crystal	space group	case	method	remark	result
Sc3Au2Cu	#123	(101)-oriented surface, 12.6 Å slab	r2SCAN+SOC	-	density of states within about 0.2 eV of the Fermi energy 0.601 states/eV per atom
VCo3Si5	#119	Pt dopant on a Co site (Pt_Co) (next to 8 Si), site fraction 1/12	DFT-LDA	doubtful: it includes the strain energy of another functional's geometry	ΔE_sub 0.05 eV